First-principles data

Q: What does GGA-PBEsol give for Sn randomly substituted for Ir in Ir (No. 225) (12.0 per 100 lattice sites)?
A: The RMS atomic displacement from lattice sites is 0.08 angstrom and the ε_max, largest principal strain against the volume-matched perfect crystal, in any cell, ±2 pp is 0.2 %.

Task: estimate the GGA-PBEsol result for Mg randomly substituted for Al in AlNi (No. 221) (6.1 per 100 lattice sites, or 12% of the Al sites).
Answer: RMS atomic displacement from lattice sites 0.05 angstrom and ε_max, largest principal strain against the volume-matched perfect crystal, in any cell, ±2 pp 0.3 %